{"formula": "Cd₃₁Be₇Ga₂S₄₀", "sg": "P1", "case": "(011̄) surface plane", "xc": "r2SCAN", "E_surf [J/m2]": 0.59}
{"formula": "TmRhGe", "sg": "Pnma", "case": "(301) surface", "xc": "r2SCAN", "E_vac − E_F [eV]": 3.95}
{"formula": "La2IrAg", "sg": "P21/m", "xc": "r2SCAN", "volume per atom [Å^3/atom]": 26.6}
{"formula": "Y₂Ni₃Si₆", "sg": "P3̄m1", "xc": "r2SCAN", "formation enthalpy [eV per atom]": -0.68}
{"formula": "Sr₃(BO₃)As", "sg": "P6₃/mmc", "xc": "a search for surface states (r²SCAN)", "remark": "may differ on a face or cut of like energy", "calculated E_g(surface, semilocal) [eV]": 0.85}
{"formula": "Cs₃Bi (tricesium bismuthide)", "sg": "Pm3̄m", "xc": "HSE06", "magnetization M [μB per atom]": 0.00}
{"formula": "Zn₇Ga₂", "sg": "P3̄1m", "case": "(21̄1̄1) surface plane", "xc": "RPBE", "remark": "relaxed again to a volume 11% larger than its try's", "E_ads(H) from RPBE [eV]": 0.51, "energy of adsorption of OH (GGA-RPBE) [eV]": 0.10, "E_ads(H) − E_ads(OH) (RPBE) [eV]": 0.41}
{"formula": "Mg₅NiO₆", "sg": "Amm2", "xc": "r²SCAN+U", "K_0 [GPa]": 141}
{"formula": "Ca₃CdO₄", "sg": "Pm3̄m", "xc": "HSE06", "calculated min. direct gap [eV]": 3.46, "calculated band gap with SOC [eV]": 2.61, "mass density [g/cm³]": 4.54, "energy relative to competing phases [meV atom⁻¹]": 1}
{"formula": "tetragonal CsAuI₃ perovskite", "xc": "HSE06", "calculated min. direct gap [eV]": 0.80, "calculated band gap with SOC [eV]": 0.73, "experimental value": "band gap 1.31 eV, optical gap 1.31 eV (distorted perovskite, optical reflectivity)"}
{"formula": "Al4PS2Br5", "sg": "Cmc21", "xc": "r²SCAN+rVV10", "formation enthalpy [eV per atom]": -1.15}
{"formula": "CaGeO₃ (calcium metagermanate)", "sg": "R3̄", "xc": "HSE06", "calculated bandgap [eV]": 5.78}
{"formula": "Ca₂BeN₂", "sg": "I4/mmm", "xc": "HSE06", "calculated min. direct gap [eV]": 2.08}
{"formula": "Ti₃Pt₂CuInSn₂", "sg": "Imm2", "xc": "r2SCAN", "formation enthalpy [eV per atom]": -0.66}
{"formula": "In₁₄Ge₆TeS₂₈", "sg": "P1̄", "xc": "r2SCAN", "mass density [g/cm³]": 4.43, "energy relative to competing phases [meV atom⁻¹]": 100, "cohesive energy [eV per atom]": 3.43}
{"formula": "Ca₅Si₂N₆", "sg": "C2/m", "xc": "r²SCAN+U ΔSCF, scaled to measurement", "remark": "in a strongly distorted host", "estimated lowest 4f→5d absorption energy of Ce³⁺ [eV]": 1.96}